Q: What does RPA@r2SCAN give for Ir2PtNi (No. 123)?
A: The energy difference ΔE with respect to the I-4m2 phase is 89.02 meV per atom.

Task: estimate the DFT-LDA result for GeSb2S4 (R3m) (remark: doubtful: it includes the strain energy of another functional's geometry).
Answer: energy difference ΔE with respect to the I-4m2 phase -55.39 meV per atom